alpha-alumina, H-Zn pair (H$_{i}$–Zn$_{Al}$), charge +1, spin 1/2, about C1 symmetry, nucleus: H with 1 O at 0.99 Å, part of the defect, 2.52 Å from the atom with the most spin | HSE06 hybrid DFT | A$_{iso}$(¹H): 0.44 MHz | T(¹H) (A∥ = A$_{iso}$ + 2T): 3.31 MHz | integrated spin magnetization in the atom's Voronoi volume: -0.001 electrons